DFT results

Lu₂Sc₃N₅ (lutetium scandium nitride) in Immm, (010) slab, 6.9 Å film; DFT-PBE; E_surf: 1.19 J m-2
InGaPAs in Pmn21, (100) surface, 4.1 Å film; HSE06@PBE; computed electronic band gap: 2.40 eV
HfSnSSe₃ in P3m1, neutral vacancy on the hafnium sublattice, 24-atom cell; revTPSS (remark: doubtful: the moment doesn't fit the electron count, so bands are partly filled on this k-mesh); computed energy gap between occupied and unoccupied states: 0.000 eV
Ga₂AlP₂As(112̄0) slab in P3m1, 4.0 Å film; HSE06@PBE; VBM depth below vacuum: 6.05 eV
Fe₂Si (iron silicide) in P3̄m1; DFT-PBE; unit-cell edge length a: 3.942 angstrom; unit-cell edge length c: 4.852 angstrom; theoretical density: 7.111 g/cm^3; ⟨d_NN⟩: 2.392 angstrom; minimum nearest-neighbour distance: 2.375 angstrom [lab value: a = 4.052 Å (hexagonal); Fe2Si (phase not stated): density 7 g/cm³]
WMo₃N₄ (tungsten molybdenum nitride) in P6̄m2, (112̄0) slab, 4.3 Å film; DFT-PBEsol; E_surf: 2.75 J m-2
Mg₃Zn₂O₅ (magnesium zinc oxide) in Immm, (001) slab, 15.1 Å film; DFT-PBE; VBM depth below vacuum: 5.72 eV
CdO (cadmium oxide) in Fm3̄m, (001) slab, 14.1 Å film; DFT-HSE06; computed E_g (direct): 2.321 eV [lab value: bulk CdO (rocksalt, Fm-3m): smallest direct gap 2.35 eV (direct optical gap)]